Calculated properties

## clean Ru(0001) surface, surface Ru atom (bonded to 9 Ru, and to W of the adsorbate; level with the adsorbate-free surface's top heavy atom; one of 2 alike) beside the adsorbed product of the step W(CO)5* → W(CO)4* + CO* (earlier: W(CO)6 dissociates at its bond to CO), coverage 0.99 per nm²
RPBE ΔSCF on r2SCAN+rVV10 geometries results
remark: its lab check passed, but had no case like this; the product may have lower forms
BE(Ru 3d5/2) relative to the Fermi edge with single-line experimental calibration: 279.58 eV
Ru 3d5/2 CLS relative to the substrate component: -0.41 eV